Simulation summary

Calculations on interstitial helium diffusion in vanadium disilicide [#180] with r2SCAN+rVV10 on rescaled r2SCAN geometries (remark: not checked against measurements; reaching this path from the most stable site may cost more) yield an Em (3D diffusion, without ZPE) of 0.36 eV and an Em for 3D diffusion (incl. r2SCAN ZPE) of 0.34 eV.
Calculations on Al on Mg's site next to Ti on Mg's site in MgO [Fm-3m] (charge 0, spin 3/2, about C2v symmetry, nucleus: Ti with 6 O at 2.23 to 2.24 Å, part of the defect and with the most spin) with r2SCAN on HSE06 geometries yield a net spin within the atom's Voronoi cell of 2.152 electrons.
Calculations on a Ga atom (bonded to 5 O at 1.85 to 2.03 Å) in non-crystalline In-Ga oxide of metal composition In:Ga = 1:5 (defect-free, quenched sample 6) with r2SCAN (remark: such values missed their lab check; a learned potential made the glass) yield a quadrupole interaction constant C_Q of the ⁷¹Ga nucleus of 11.3 MHz and a quadrupole asymmetry parameter η of 0.49.
Calculations on Zn_4 on clean tetragonal W₂N(001) (β-Mo₂N structure) (lowest form found, unreacted with the surface) with r2SCAN+rVV10 (remark: this method missed its lab check; the program warned about an electronic state; the slab's magnetism may be an artefact; the surface is metastable, as it has a lower form) yield an island binding energy per atom with respect to well-separated adatoms (> 0 if bound) of 0.06 eV, a binding energy of one atom to the rest of the adsorbed cluster, relative to an isolated adatom (positive if bound) of 0.38 eV, an energy per atom above the bulk-metal reference of -0.48 eV, an E_bind per atom, free-atom reference (positive = stable) of 2.17 eV and an E_frag (2 + 2 atoms, fragments adsorbed) of 1.19 eV.
With r2SCAN, we obtain for a Zn atom (bonded to 4 O; 2.44 Å from the defect) at an O vacancy (charge +2; the missing O was bonded to 1 Ga and 3 Zn; nearest metals Zn at 2.3 Å, Zn at 2.4 Å, Zn at 2.7 Å, Ga at 3.0 Å and Ga at 3.5 Å) in amorphous Ga-Zn oxide (Ga:Zn = 1:2) (remark: such values missed their lab check; a learned potential made the glass) a ⁶⁷Zn quadrupolar coupling constant C_Q of 31.8 MHz and a quadrupole asymmetry parameter η of 0.38.
With transition-state theory on RPBE//r2SCAN+rVV10, we obtain for the reaction AlCl3(g) → AlCl2* + Cl* (dissociative adsorption; AlCl2 goes to the Al adatom and Cl to the Al rest atom) at an adatom and the nearest rest atom (bare Al and bare Al) on clean AlN(0001)-(2×2) with Al adatoms (1.00 nm² cell) (remark: r2SCAN+rVV10 missed its lab check on barriers; a barrierless path may exist; a lower path may exist; one fragment hasn't reached its own site; the saddle may be that of another motion) a log10 of the rate constant in s⁻¹ from the adsorbed state at 1100 °C of 11.3, a log10 of the rate constant in s⁻¹ from the adsorbed state at 1350 °C of 11.6 and a log10 of the rate constant in s⁻¹ from the adsorbed state at 1600 °C of 11.8.
With r2SCAN+rVV10, we obtain for the etch step (*Si)2(*SiH)Si(NH2) + HF(g) + HF(g) → (*Si)2(*SiH)SiF + HF(g) + NH3(g) (HF replacing NH2, with a second HF as the proton's relay) on Si(100)-(2×1), with one NH2 and one H on each dimer, and every NH2 on the same side of the row (1.18 nm² cell) a zero-point energy correction to the co-adsorption energy of the two reactant molecules of 0.16 eV and a ZPVE term in ΔEr (sep. reactants → sep. products) of 0.04 eV.
With PBEsol (partly with r2SCAN force constants) + T-matrix and Boltzmann transport, we obtain for Cu on C's site in 3C-SiC [F-43m] (charge +2, 1 unpaired electron, no free-carrier scattering) (remark: the same calculation in r2SCAN missed its lab check on dopants that give free carriers; the defect's scattering is probably a little low; leaves out scattering by the defect's spin or reorientation; may not be converged in the phonon mesh; rough, as its electronic state depends on the k-points; sensitive to a small gap between the defect's levels) a defect concentration nd that lowers κL by 10% at 300 K of 1.7e+18 per cm³ and a defect concentration nd that lowers κL by 50% at 300 K of 2.7e+19 per cm³.
With rev-vdW-DF2, we obtain for H substituting for one Cu atom at a depth of 2.5 Å in Cu(110) (H sits at the side of the vacancy, whose formation is included) (remark: this method missed its lab check on pure metals) a substitution energy of H for Cu, H from gaseous ½ H₂, Cu returned to solid Cu of 1.21 eV and an impurity segregation energy, E(this site) − E(same site type 3.7 Å deep) of -0.11 eV.
With HISS, we obtain for H_i in a-In-W-O (In:W = 14:1) (remark: a learned potential made the glass; not checked against measurements; some of its traps are shallow in r2SCAN, and may ionise in a larger cell) a σ[E(OH + 2 adjacent trapped e⁻) − E(hydride)] across sites for q = -1 of 0.44 eV.
With r2SCAN on r2SCAN+rVV10 geometries, we obtain for a Cl atom (in BCl2; bonded to B; accepting an H bond from O; one of 2 alike) of the adsorbed product of the step O-H* + BCl3 → O-BCl2* + HCl on hydroxylated w-ZnO(101̄0), 3.0 OH_t + 3.0 OH_b + 3.0 H₂O per nm² (coverage 0.75 per nm²) (remark: the product may have lower forms) a Bader charge on Cl in the ground state of -0.73 e, a q_Bader(Cl) with the core hole (hole charge included) of 0.02 e, a Bader electron gain ΔN of the adsorbate in response to core ionization (overestimates the transferred charge) of 0.20 and an initial-state Cl 2p3/2 CLS range over like atoms (max − min) of 0.07 eV.
With PBEsol on HSE06 geometries, we obtain for a complex of zinc substituting for aluminum and silicon substituting for aluminum in alpha-aluminium oxide (charge +1, spin 1/2, about C1 symmetry, nucleus: O with 3 Al at 1.84 to 1.95 Å and 1 Zn at 1.92 Å, 2.7 Å from the atom with the most spin) a ¹⁷O A_iso of -14.7 MHz, an A_dip(¹⁷O) (A∥ = A_iso + 2A_dip) of -22.3 MHz, an electric quadrupole interaction constant eQV_zz/h of O-17 of -3.62 MHz and a net spin within the atom's Voronoi cell of 0.136 electrons.